DFT results

formula & system & functional & remark & result \\
\hline
monoclinic β-Ga2O3 (C2/m) with 1.67% of the Ga atoms replaced by P (6.3×10²⁰ cm⁻³) & periodically repeated neutral dopants, site with 4 O neighbors and point symmetry m, r2SCAN lattice constants of the pristine host, no SOC & TASK on r2SCAN geometries & not checked against measurements & change in VBM energy due to doping, with the host atom cores as reference -0.021 eV; fraction of spectral weight preserved at the valence band edge 93 %; phosphorus character of the valence band edge 0.0 %; energy shift of the bottom of the conduction band on doping, with the cores of the host atoms lined up -0.098 eV; unfolded weight at the conduction band edge E_c 99 %; P share of the CB edge 0.5 % \\
hydroxylated (101) surface of α-cristobalite SiO2, 4.9 OH nm⁻², all single silanols & reaction O-Sb(OEt)2* + H2O → O-Sb(OH)(OEt)* + EtOH (co-reactant's ligand exchange; following O-H* + Sb(OEt)3 → O-Sb(OEt)2* + EtOH; the grafted Sb is bonded to one O of the surface), 1.63 nm² slab cell & transition-state theory on rev-vdW-DF2//r2SCAN+rVV10 & r2SCAN+rVV10 missed its lab check on barriers; the products lie above the transition state & log10(rate/s⁻¹) per free site from the gas at 1 Torr, 100 °C -0.1; log10(rate/s⁻¹) per free site from the gas at 1 Torr, 200 °C 0.3; log10(rate/s⁻¹) per free site from the gas at 1 Torr, 300 °C 0.6; log10(rate/s⁻¹) per free site from the gas at 1 Torr, 400 °C 0.8; log10(k/s⁻¹) from the adsorbed state at 100 °C 1.9; log10(k/s⁻¹) from the adsorbed state at 200 °C 4.2 \\
RuAl(110) with a terrace Cl coverage of 1.0 nm⁻² & etch step *Ru + *Cl → RuCl(g) (the Ru is an adatom, and takes Cl from the terrace), lateral cell area of 1.00 nm² & rev-vdW-DF2//r2SCAN+rVV10 & not checked against measurements; its electronic state is in doubt; r2SCAN+rVV10's magnetism here may be an artefact; the open-shell product is less sure & overall activation barrier including product desorption (maximum energy increase from any state to a subsequent one) 5.74 eV \\
N2H4 adsorbed on OH/H2O-terminated GaN(0001), 3 OH and 1 H2O per 4 top Ga atoms & coverage 0.95 × 10¹⁴ cm⁻², molecular state & r2SCAN+rVV10 & the slab has an unscreened polarization field; the surface is metastable, as it has a lower form; at best metastable, as a reacted form is lower in r2SCAN+rVV10 & minimum H-bond length, surface O-H···N (H···acceptor distance) 1.65 Å; largest Δr(N–H) upon adsorption 0.012 Å; largest change in N-N bond length on adsorption -0.001 Å \\
amorphous In-Ga-Zn oxide (In:Ga:Zn = 1:4:1) & Ga atom (bonded to 5 O; 2.78 Å from the defect) at interstitial H (charge +1; as a hydroxyl; nearest metals Ga at 2.4 Å, Ga at 2.4 Å, Zn at 2.4 Å, Ga at 2.8 Å and Zn at 3.1 Å) & r²SCAN & such values missed their lab check; a learned potential made the glass; the sign means little, as η is near 1 & C_Q(⁷¹Ga) -10.4 MHz; quadrupolar asymmetry parameter η_Q 0.92 \\
amorphous ternary oxide containing indium and gallium in a mole ratio of 3 to 1 & O atom (bonded to 2 In and 1 Ga; 3.58 Å from the defect) at an O vacancy holding one H (charge +1; as H on metal; the missing O was bonded to 4 In; nearest metals In at 1.9 Å, In at 2.3 Å, In at 2.6 Å, In at 2.8 Å and In at 3.3 Å) & r²SCAN & not checked against measurements; a learned potential made the glass; without the cell's charged background, about 0.2 eV higher per unit of positive charge; with the core hole its sign may differ & initial-state O 1s core-level shift (CLS) from the mean O binding energy in the defect-free film -0.17 eV; initial-state ΔBE(O 1s) vs. the same atom without the defect 0.14 eV \\
fluorinated monoclinic HfO2(001), with 7.6 bridging F per nm², then modified (added HF: 0.9 per nm²) & recoil ejection of HfF from the surface, outward normal recoil direction for the entire HfF unit, held by 4 Hf-O and 2 Hf-F bonds to the surface, Hf 1.74 Å below the uppermost atom, 1.06 nm² slab at 0 K & r2SCAN molecular dynamics & not checked against measurements & outward translational energy of desorbed HfF3(OH) (estimated, 17.62 eV recoil) 6.46 eV; outward translational energy of desorbed HfF3(OH) (estimated, 29.37 eV recoil) 17.48 eV \\
(100) facet of LiF & ligand transfer F* + B(NMe2)3 → NMe2* + BF(NMe2)2, which hands NMe2 to a top Li atom (originally bonded to 5 F), lateral cell area of 1.18 nm² & ωB97M-V//r2SCAN+rVV10 & r2SCAN+rVV10 missed its lab check on barriers; a lower path may exist; a surface atom is also pulled from its site; the saddle may be that of another motion & activation barrier relative to the adsorbed state 2.94 eV; transition-state energy vs. reactants at infinite separation 2.40 eV; reverse reaction barrier with the products still adsorbed 0.10 eV \\